With r²SCAN, we obtain for Mo₅Ge₃C in P6₃/mcm, no. 193 a formation energy per atom of -0.1 eV per atom. Calculations on cadmium(II) chromate (CdCrO₄) in I4₁/a, no. 88 with r²SCAN yield a ρ of 5.38 g/cm^3, an energy above the convex hull of competing phases of 33 meV/atom and a crystal binding energy relative to isolated atoms of 4.31 eV per atom. Experiment gives CdCrO4 (orthorhombic, Cmcm) a density of 4.5 g/cm³ (298 K). With r²SCAN, we obtain for a neutral Cu vacancy in Cu2CdSnSe2S2 in Fmm2 a change in net magnetic moment per vacancy of 0.00 μB. With r²SCAN, we obtain for FeCo₄Ni₄ in I4/mmm, no. 139 a net magnetization of 1.4 Bohr magnetons per atom.